Relaxed structures from a DFT study of S on C's site at the C core of the Frank partial of vacancy type in SiC (P63mc)

They can include metastable forms and reference structures, such as a clean host or a free molecule. Learned potentials proposed many of the starting structures, and made any amorphous part.

The defect in the dipole's cell (C359SSi360, charge +2), relaxed in r2SCAN:
720
Lattice="15.9459 -19.0004 0.0069 16.0182 19.0004 0.1043 0 0 12.3107" pbc="T T T"
C 15.936 -9.073 0.031
Si 19.473 -8.433 0.049
C 21.252 -8.997 0.052
C 14.199 -6.489 0.05
C 19.483 -6.547 0.072
Si 15.987 -5.931 0.068
Si 21.238 -5.865 0.074
C 16.036 -4.061 0.104
C 21.256 -4 0.094
C 10.719 -3.712 0.066
Si 17.802 -3.439 0.11
Si 12.568 -3.344 0.103
C 17.882 -1.566 0.149
C 8.981 2.863 0.115
Si 21.249 3.989 0.147
C 10.687 5.605 0.113
Si 7.114 5.751 0.064
C 16.01 5.929 0.122
C 21.275 5.851 0.107
Si 12.462 6.378 0.117
Si 17.771 6.569 0.115
C 7.125 7.651 0.063
C 12.468 8.253 0.096
C 17.767 8.462 0.091
Si 10.66 8.683 0.085
Si 15.991 9.077 0.091
C 10.663 10.562 0.065
C 12.719 -1.519 0.187
Si 11.024 -0.881 0.248
Si 16.146 -0.937 0.16
Si 21.363 -0.914 0.15
C 16.135 0.928 0.191
Si 14.404 1.55 0.205
Si 19.545 1.55 0.221
C 14.296 3.408 0.16
C 19.493 3.421 0.155
Si 10.746 3.756 0.15
Si 16.038 4.056 0.151
C 11.085 0.911 0.293
C 21.28 0.915 0.304
Si 9.292 1.056 0.396
C 25.258 0.461 1.345
C 8.01 -3.371 1.442
C 2.625 -2.899 1.449
Si 4.442 -2.316 1.443
C 4.442 -0.341 1.382
Si 0.767 0.33 1.429
C 16.771 -16.749 1.472
C 18.609 -14.195 1.521
C 13.228 -14.036 1.501
Si 15.024 -13.484 1.514
Si 20.393 -13.508 1.548
C 15.039 -11.568 1.543
C 9.73 -11.099 1.519
Si 13.284 -10.823 1.537
C 7.946 -8.391 1.504
Si 11.517 -8.153 1.54
C 6.164 -5.689 1.484
Si 7.981 -5.287 1.484
Si 24.23 -1.104 1.539
C 30.885 -0.305 1.538
Si 6.172 0.379 1.491
Si 27.181 0.532 1.479
C 6.31 2.308 1.502
Si 2.639 2.892 1.476
C 20.398 -11.587 1.573
Si 18.603 -10.992 1.562
C 18.598 -9.096 1.581
C 13.267 -8.93 1.555
C 23.924 -8.749 1.6
Si 16.83 -8.456 1.577
Si 22.118 -8.304 1.596
C 16.847 -6.568 1.604
C 22.119 -6.438 1.61
C 11.524 -6.268 1.558
Si 18.614 -5.937 1.614
Si 13.348 -5.837 1.593
Si 23.866 -5.711 1.6
C 18.651 -4.065 1.642
C 13.405 -3.987 1.639
C 23.846 -3.891 1.597
Si 15.194 -3.421 1.65
Si 20.402 -3.405 1.642
Si 9.839 -3.031 1.611
Si 25.498 -2.977 1.592
C 29.108 -2.933 1.567
C 27.361 2.522 1.563
Si 29.179 3.029 1.576
Si 8.043 3.32 1.639
Si 23.876 3.799 1.578
C 8.021 5.215 1.617
C 23.931 5.647 1.589
Si 25.752 6.002 1.602
Si 9.778 6.101 1.645
Si 20.415 6.505 1.644
C 9.796 7.98 1.627
Si 7.981 8.376 1.604
C 15.123 8.422 1.634
C 20.416 8.389 1.623
Si 23.994 8.715 1.61
Si 13.329 8.942 1.63
Si 18.653 9.071 1.627
C 13.319 10.841 1.608
C 18.639 10.973 1.61
Si 11.51 11.298 1.601
Si 22.199 11.394 1.607
Si 16.854 11.63 1.605
C 11.496 13.213 1.589
C 16.839 13.556 1.585
Si 13.214 14.087 1.581
Si 18.63 14.167 1.583
Si 14.964 16.755 1.556
C 15.291 -1.557 1.698
C 20.497 -1.545 1.683
Si 13.572 -0.918 1.726
Si 18.74 -0.938 1.693
Si 16.968 1.561 1.73
C 11.682 3.319 1.702
C 16.898 3.437 1.694
C 22.092 3.359 1.69
Si 13.418 3.992 1.694
Si 18.644 4.054 1.69
C 13.372 5.84 1.661
C 18.64 5.931 1.658
Si 15.128 6.537 1.657
C 9.953 -1.193 1.795
C 13.585 0.924 1.756
C 18.702 0.926 1.75
Si 11.855 1.509 1.811
Si 22.169 1.514 1.881
C 8.766 -0.075 2.004
C 7.301 -0.566 2.559
Si 24.478 1.275 2.831
Si 7.172 -2.522 2.916
C 14.033 -16.69 3.006
Si 15.858 -16.092 3.017
C 15.906 -14.17 3.048
Si 12.377 -13.297 3.045
Si 8.852 -7.867 3.047
C 8.841 -5.965 3.032
Si 5.308 -4.961 3.016
C 5.343 -3 2.977
C 1.691 -0.322 2.965
C 28.056 -0.269 3.04
Si 3.501 0.324 2.958
C 3.562 2.249 3.011
Si 17.701 -13.548 3.065
C 17.714 -11.633 3.094
C 12.382 -11.383 3.071
Si 15.938 -10.966 3.088
Si 21.261 -10.88 3.121
Si 10.637 -10.573 3.062
C 15.936 -9.073 3.109
C 21.252 -8.997 3.129
C 10.602 -8.68 3.073
Si 14.18 -8.367 3.102
Si 19.473 -8.433 3.126
Si 24.798 -8.04 3.14
C 14.199 -6.489 3.129
C 19.483 -6.547 3.149
C 24.8 -6.171 3.138
Si 15.987 -5.931 3.146
Si 10.671 -5.582 3.099
Si 26.521 -5.269 3.134
C 10.714 -3.714 3.146
Si 22.994 -3.317 3.136
C 26.494 -3.339 3.128
Si 28.154 -2.334 3.101
C 23.159 -1.421 3.11
Si 29.948 0.358 3.075
Si 5.364 2.949 3.058
C 24.696 3.093 3.095
Si 26.539 3.325 3.112
C 5.37 4.883 3.084
C 26.598 5.248 3.137
Si 7.113 5.754 3.145
Si 23.073 6.326 3.14
C 7.124 7.654 3.141
C 23.076 8.203 3.148
C 10.663 10.562 3.142
C 21.302 10.842 3.148
C 15.973 10.981 3.148
Si 14.172 11.551 3.143
Si 19.535 11.58 3.144
C 14.146 13.493 3.123
C 19.527 13.506 3.122
Si 15.923 14.186 3.121
C 15.898 16.117 3.098
Si 17.712 16.749 3.092
Si 21.238 -5.865 3.152
C 16.036 -4.061 3.182
C 21.257 -4 3.172
Si 17.802 -3.439 3.188
Si 12.56 -3.341 3.181
C 17.882 -1.566 3.228
Si 16.146 -0.936 3.239
Si 21.364 -0.914 3.228
C 8.982 2.857 3.194
C 14.297 3.409 3.237
C 19.494 3.421 3.233
Si 10.739 3.749 3.228
Si 21.25 3.989 3.224
Si 16.038 4.057 3.229
C 10.686 5.603 3.191
C 16.011 5.929 3.2
C 21.275 5.851 3.185
Si 12.46 6.377 3.195
Si 17.771 6.569 3.193
C 12.467 8.252 3.173
C 17.767 8.462 3.17
Si 10.66 8.683 3.163
Si 21.319 8.948 3.159
Si 15.991 9.077 3.169
C 12.697 -1.515 3.26
Si 10.99 -0.878 3.312
C 16.136 0.929 3.27
Si 14.405 1.55 3.284
Si 19.546 1.55 3.299
C 11.043 0.911 3.36
C 21.281 0.915 3.381
Si 9.226 1.02 3.458
Si 6.307 0.272 4.35
C 4.467 -0.348 4.436
C 25.257 0.461 4.423
Si 7.971 -5.233 4.545
C 7.999 -3.315 4.485
C 2.622 -2.899 4.526
Si 4.443 -2.306 4.507
Si 0.76 0.329 4.513
C 16.767 -16.749 4.552
C 18.607 -14.193 4.601
C 13.228 -14.036 4.579
Si 15.023 -13.484 4.592
Si 20.391 -13.503 4.63
C 15.039 -11.568 4.621
C 9.729 -11.098 4.597
Si 18.602 -10.99 4.64
Si 13.283 -10.822 4.615
C 13.266 -8.93 4.633
C 7.944 -8.39 4.583
Si 11.517 -8.151 4.618
C 11.524 -6.266 4.637
C 6.166 -5.675 4.558
C 29.107 -2.934 4.645
Si 24.23 -1.104 4.616
C 30.88 -0.305 4.619
Si 27.18 0.532 4.557
C 6.33 2.3 4.565
C 27.361 2.522 4.641
Si 2.637 2.893 4.558
Si 14.962 16.755 4.635
C 20.397 -11.583 4.652
C 18.598 -9.094 4.659
C 23.924 -8.748 4.677
Si 16.83 -8.455 4.655
Si 22.118 -8.304 4.673
C 16.847 -6.568 4.681
C 22.119 -6.438 4.688
Si 18.614 -5.937 4.691
Si 13.346 -5.835 4.67
Si 23.866 -5.711 4.678
C 18.651 -4.065 4.719
C 13.403 -3.985 4.715
C 23.846 -3.891 4.675
Si 15.191 -3.42 4.726
Si 20.402 -3.405 4.719
Si 9.823 -3.014 4.687
Si 25.498 -2.977 4.67
Si 29.178 3.029 4.654
Si 8.036 3.316 4.708
Si 23.876 3.799 4.655
C 8.024 5.217 4.693
C 23.931 5.647 4.667
C 13.371 5.84 4.738
C 18.641 5.931 4.736
Si 25.751 6.002 4.68
Si 9.777 6.101 4.722
Si 15.127 6.536 4.735
Si 20.415 6.506 4.722
C 9.796 7.98 4.704
Si 7.981 8.377 4.682
C 15.122 8.422 4.712
C 20.416 8.39 4.701
Si 23.993 8.717 4.689
Si 13.329 8.942 4.708
Si 18.654 9.074 4.704
C 13.318 10.84 4.685
C 18.64 10.976 4.686
Si 11.51 11.298 4.679
Si 22.202 11.407 4.683
Si 16.855 11.631 4.683
C 11.495 13.213 4.667
C 16.839 13.556 4.662
Si 13.214 14.087 4.659
Si 18.633 14.17 4.658
C 15.284 -1.555 4.773
C 20.498 -1.545 4.761
Si 13.561 -0.917 4.797
Si 18.741 -0.938 4.77
C 13.573 0.925 4.827
C 18.704 0.927 4.828
Si 16.97 1.562 4.807
C 11.68 3.318 4.776
C 16.899 3.438 4.771
C 22.092 3.359 4.768
Si 13.416 3.991 4.77
Si 18.645 4.055 4.767
C 9.951 -1.182 4.877
Si 11.836 1.505 4.874
Si 22.17 1.514 4.959
C 8.764 -0.067 5.102
C 7.283 -0.556 5.67
Si 24.478 1.275 5.909
C 5.343 -2.999 6.049
Si 7.176 -2.513 5.977
C 1.702 -0.321 6.037
Si 3.535 0.317 6.007
C 14.031 -16.69 6.084
Si 15.856 -16.091 6.095
C 15.905 -14.169 6.126
Si 17.699 -13.546 6.142
Si 12.377 -13.296 6.123
C 12.381 -11.382 6.149
Si 10.636 -10.571 6.139
C 10.6 -8.677 6.15
Si 8.849 -7.854 6.12
C 8.835 -5.948 6.099
Si 5.309 -4.953 6.088
C 28.054 -0.27 6.119
C 3.57 2.246 6.082
Si 5.381 2.929 6.109
C 17.713 -11.632 6.172
Si 15.938 -10.966 6.165
Si 21.262 -10.878 6.199
C 15.935 -9.072 6.187
C 21.252 -8.995 6.207
Si 14.18 -8.367 6.179
Si 19.473 -8.432 6.204
Si 24.798 -8.04 6.218
C 14.2 -6.489 6.205
C 19.483 -6.546 6.227
C 24.8 -6.171 6.216
Si 15.987 -5.931 6.223
Si 21.238 -5.865 6.23
Si 10.667 -5.575 6.173
Si 26.52 -5.269 6.212
C 21.257 -4 6.25
C 10.711 -3.707 6.222
Si 22.994 -3.317 6.213
C 26.494 -3.339 6.206
Si 28.154 -2.334 6.179
C 23.159 -1.421 6.188
Si 29.945 0.357 6.153
C 24.696 3.093 6.173
Si 26.539 3.325 6.19
C 5.373 4.88 6.158
C 26.598 5.248 6.214
Si 7.112 5.754 6.219
Si 23.073 6.327 6.218
C 7.124 7.655 6.218
C 23.075 8.203 6.225
C 17.767 8.463 6.247
Si 10.66 8.683 6.24
Si 21.32 8.952 6.235
Si 15.991 9.077 6.246
C 10.663 10.562 6.22
C 21.303 10.847 6.224
C 15.973 10.981 6.225
Si 14.173 11.552 6.22
Si 19.536 11.583 6.221
C 14.146 13.494 6.201
C 19.528 13.508 6.2
Si 15.924 14.186 6.197
C 15.899 16.118 6.176
Si 17.715 16.751 6.166
C 16.036 -4.061 6.258
Si 17.802 -3.438 6.264
Si 12.557 -3.338 6.257
C 17.882 -1.566 6.303
C 12.697 -1.512 6.338
Si 16.146 -0.936 6.312
Si 21.364 -0.915 6.306
C 16.135 0.929 6.343
C 8.987 2.865 6.267
C 14.298 3.409 6.312
C 19.494 3.421 6.311
Si 10.74 3.751 6.302
Si 21.25 3.989 6.302
Si 16.038 4.057 6.305
C 10.688 5.604 6.268
C 16.011 5.93 6.277
C 21.275 5.85 6.262
Si 12.461 6.377 6.272
Si 17.772 6.57 6.27
C 12.468 8.253 6.251
Si 10.99 -0.872 6.384
C 11.048 0.917 6.438
Si 14.404 1.551 6.353
Si 19.546 1.55 6.377
C 21.281 0.915 6.459
Si 9.232 1.031 6.525
Si 6.339 0.247 7.344
C 4.481 -0.351 7.502
C 25.257 0.461 7.501
C 16.769 -16.749 7.627
C 6.167 -5.674 7.635
Si 7.972 -5.23 7.618
C 8 -3.311 7.565
C 2.624 -2.899 7.603
Si 4.445 -2.306 7.572
Si 0.765 0.329 7.581
Si 27.18 0.532 7.635
C 6.338 2.295 7.632
Si 2.64 2.891 7.623
C 18.608 -14.193 7.676
C 13.228 -14.036 7.657
Si 15.023 -13.484 7.67
Si 20.391 -13.502 7.699
C 15.039 -11.567 7.699
C 20.397 -11.582 7.728
C 9.729 -11.098 7.674
Si 18.602 -10.989 7.717
Si 13.283 -10.822 7.692
C 18.597 -9.094 7.736
C 13.266 -8.929 7.71
Si 16.83 -8.455 7.732
C 7.945 -8.388 7.657
Si 11.517 -8.15 7.694
C 11.524 -6.265 7.711
Si 13.347 -5.835 7.745
Si 25.498 -2.977 7.748
C 29.108 -2.934 7.723
Si 24.23 -1.104 7.694
C 30.882 -0.305 7.694
C 27.36 2.522 7.719
Si 29.178 3.029 7.732
Si 23.876 3.799 7.733
C 23.931 5.647 7.744
C 11.495 13.213 7.744
C 16.84 13.556 7.74
Si 13.214 14.087 7.736
Si 18.634 14.171 7.733
Si 14.964 16.755 7.711
C 23.924 -8.748 7.755
Si 22.118 -8.304 7.751
C 16.847 -6.567 7.759
C 22.119 -6.438 7.766
Si 18.614 -5.936 7.769
Si 23.866 -5.711 7.756
C 18.651 -4.065 7.797
C 13.404 -3.985 7.789
C 23.846 -3.891 7.753
Si 15.193 -3.42 7.802
Si 20.402 -3.405 7.797
Si 9.824 -3.011 7.761
C 15.291 -1.556 7.847
C 20.497 -1.545 7.838
Si 18.74 -0.938 7.847
Si 8.037 3.321 7.775
C 16.898 3.438 7.848
C 22.092 3.359 7.845
Si 13.42 3.993 7.846
Si 18.644 4.054 7.845
C 8.024 5.22 7.769
C 13.373 5.842 7.815
C 18.641 5.931 7.813
Si 25.751 6.002 7.757
Si 9.779 6.102 7.797
Si 15.129 6.537 7.812
Si 20.414 6.506 7.799
C 9.796 7.981 7.782
Si 7.982 8.377 7.759
C 15.123 8.423 7.789
C 20.416 8.39 7.778
Si 23.993 8.718 7.764
Si 13.33 8.942 7.785
Si 18.654 9.074 7.781
C 13.319 10.841 7.763
C 18.64 10.976 7.763
Si 11.51 11.298 7.757
Si 22.203 11.409 7.759
Si 16.855 11.631 7.76
Si 13.571 -0.917 7.868
C 13.585 0.925 7.9
C 18.702 0.927 7.905
Si 11.856 1.512 7.939
Si 16.968 1.561 7.883
C 11.685 3.323 7.851
C 9.952 -1.176 7.956
Si 22.169 1.514 8.037
C 8.767 -0.053 8.173
C 7.278 -0.536 8.738
Si 7.171 -2.516 9.049
Si 24.477 1.275 8.987
C 5.346 -3.001 9.126
C 1.702 -0.322 9.11
Si 3.522 0.317 9.059
C 14.033 -16.69 9.162
Si 15.858 -16.092 9.17
C 15.907 -14.169 9.204
Si 17.701 -13.547 9.218
Si 12.377 -13.296 9.2
C 17.714 -11.633 9.249
C 12.382 -11.383 9.227
Si 15.938 -10.966 9.243
Si 10.637 -10.572 9.216
C 10.602 -8.679 9.226
Si 8.852 -7.863 9.193
C 8.842 -5.959 9.168
Si 10.672 -5.578 9.248
Si 5.31 -4.959 9.163
C 28.056 -0.269 9.197
Si 29.948 0.358 9.23
C 3.57 2.247 9.153
Si 5.372 2.951 9.158
C 5.372 4.885 9.23
Si 17.717 16.75 9.24
Si 21.262 -10.88 9.276
C 15.935 -9.073 9.264
C 21.252 -8.996 9.285
Si 14.18 -8.367 9.256
Si 19.473 -8.432 9.282
Si 24.798 -8.04 9.295
C 14.199 -6.489 9.282
C 19.483 -6.547 9.305
C 24.8 -6.171 9.294
Si 15.987 -5.931 9.301
Si 21.238 -5.865 9.307
Si 26.521 -5.269 9.29
C 16.036 -4.061 9.336
C 21.256 -4 9.327
C 10.716 -3.708 9.296
Si 17.802 -3.438 9.342
Si 12.565 -3.342 9.332
Si 22.994 -3.317 9.291
C 26.494 -3.339 9.284
Si 28.155 -2.334 9.257
C 23.159 -1.421 9.265
C 8.994 2.875 9.342
C 24.696 3.093 9.251
Si 26.539 3.325 9.268
C 26.598 5.248 9.292
C 10.69 5.607 9.345
Si 7.114 5.755 9.294
C 21.275 5.851 9.34
Si 23.073 6.327 9.295
Si 12.463 6.379 9.349
Si 17.771 6.569 9.348
C 7.125 7.654 9.296
C 23.076 8.203 9.302
C 12.468 8.254 9.329
C 17.767 8.462 9.324
Si 10.661 8.683 9.318
Si 21.32 8.95 9.311
Si 15.991 9.077 9.324
C 10.663 10.562 9.298
C 21.303 10.845 9.299
C 15.973 10.982 9.303
Si 14.173 11.552 9.298
Si 19.536 11.58 9.298
C 14.146 13.494 9.278
C 19.529 13.507 9.278
Si 15.924 14.186 9.274
C 15.901 16.118 9.254
C 17.882 -1.566 9.381
C 12.717 -1.517 9.409
Si 11.023 -0.873 9.441
Si 16.146 -0.936 9.39
Si 21.363 -0.914 9.383
C 16.135 0.928 9.422
Si 14.405 1.55 9.432
C 14.296 3.409 9.391
C 19.493 3.421 9.388
Si 10.75 3.758 9.379
Si 21.249 3.989 9.38
Si 16.038 4.056 9.384
C 16.011 5.929 9.355
C 11.082 0.917 9.503
C 21.279 0.915 9.537
Si 19.544 1.55 9.454
Si 9.286 1.062 9.552
Si 6.223 0.382 10.256
C 8.017 -3.346 10.639
Si 4.448 -2.314 10.642
C 4.473 -0.342 10.572
C 25.257 0.461 10.579
C 16.772 -16.75 10.704
C 13.228 -14.036 10.734
Si 15.023 -13.484 10.747
C 7.947 -8.39 10.734
C 6.169 -5.682 10.712
Si 7.986 -5.273 10.688
C 2.629 -2.897 10.681
Si 0.77 0.329 10.66
Si 27.181 0.532 10.712
C 6.326 2.313 10.696
Si 2.641 2.891 10.701
C 18.609 -14.195 10.753
Si 20.393 -13.507 10.78
C 15.039 -11.568 10.776
C 20.398 -11.587 10.807
C 9.73 -11.099 10.752
Si 18.603 -10.991 10.795
Si 13.284 -10.822 10.77
C 18.598 -9.095 10.814
C 13.266 -8.93 10.788
C 23.924 -8.749 10.833
Si 16.83 -8.456 10.81
Si 22.118 -8.304 10.829
Si 11.517 -8.152 10.771
C 16.847 -6.568 10.836
C 22.119 -6.438 10.843
C 11.524 -6.267 10.789
Si 18.613 -5.937 10.847
Si 13.348 -5.836 10.824
Si 23.866 -5.711 10.833
C 23.846 -3.891 10.831
Si 9.848 -3.021 10.839
Si 25.498 -2.977 10.825
C 29.109 -2.933 10.8
Si 24.23 -1.104 10.772
C 30.887 -0.305 10.772
C 27.361 2.522 10.796
Si 29.179 3.029 10.809
Si 23.876 3.799 10.811
C 8.024 5.216 10.847
C 23.931 5.647 10.822
Si 25.751 6.002 10.835
Si 7.981 8.377 10.837
Si 23.994 8.716 10.842
C 13.319 10.841 10.841
C 18.639 10.973 10.839
Si 11.51 11.298 10.834
Si 22.202 11.398 10.835
Si 16.855 11.631 10.837
C 11.496 13.213 10.822
C 16.84 13.557 10.817
Si 13.215 14.087 10.814
Si 18.632 14.168 10.809
Si 14.965 16.755 10.789
C 18.651 -4.065 10.875
C 13.405 -3.986 10.869
Si 15.194 -3.42 10.881
Si 20.401 -3.405 10.875
C 15.291 -1.556 10.928
C 20.496 -1.545 10.916
Si 18.74 -0.938 10.925
Si 8.046 3.322 10.853
C 11.682 3.319 10.933
C 16.897 3.437 10.927
C 22.092 3.359 10.923
Si 13.419 3.992 10.926
Si 18.644 4.054 10.923
C 13.372 5.84 10.894
C 18.64 5.931 10.891
Si 9.78 6.102 10.876
Si 15.128 6.537 10.89
Si 20.414 6.505 10.876
C 9.796 7.98 10.859
C 15.123 8.422 10.867
C 20.416 8.389 10.855
Si 13.33 8.942 10.863
Si 18.653 9.072 10.858
C 10.021 -1.181 11.023
Si 13.572 -0.918 10.951
C 13.585 0.923 10.983
C 18.702 0.926 10.983
Si 11.857 1.509 11.028
Si 16.968 1.561 10.962
Si 22.169 1.514 11.114
C 8.96 -0.02 11.183
S 7.32 -0.545 11.847
Si 24.478 1.275 12.064
C 14.034 -16.69 12.239
Si 15.859 -16.092 12.248
Si 5.292 -5.005 12.247
C 5.328 -3.023 12.212
Si 7.167 -2.835 12.185
C 1.712 -0.321 12.191
Si 3.533 0.33 12.158
C 3.569 2.248 12.235
C 15.907 -14.17 12.281
Si 17.701 -13.548 12.296
Si 12.377 -13.297 12.278
C 17.714 -11.634 12.326
C 12.382 -11.383 12.304
Si 15.938 -10.967 12.32
Si 10.637 -10.574 12.294
C 10.603 -8.68 12.305
Si 14.18 -8.367 12.334
Si 8.853 -7.868 12.275
C 8.841 -5.963 12.256
Si 10.673 -5.583 12.329
Si 28.155 -2.334 12.334
C 23.159 -1.421 12.343
C 28.056 -0.269 12.274
Si 29.949 0.358 12.307
Si 5.368 2.929 12.258
C 24.696 3.093 12.328
Si 26.539 3.325 12.345
C 5.376 4.871 12.312
C 15.903 16.119 12.331
Si 17.719 16.752 12.321
Si 21.262 -10.881 12.354
Si 24.798 -8.04 12.373
C 24.801 -6.171 12.371
Si 26.521 -5.269 12.367
Si 22.994 -3.317 12.369
C 26.495 -3.339 12.361
C 26.598 5.248 12.37
Si 23.073 6.326 12.373
C 23.076 8.203 12.38
Si 21.319 8.947 12.39
C 21.301 10.842 12.378
C 15.973 10.982 12.38
Si 14.173 11.552 12.376
Si 19.53 11.57 12.376
C 14.147 13.494 12.356
C 19.516 13.496 12.356
Si 15.924 14.187 12.352
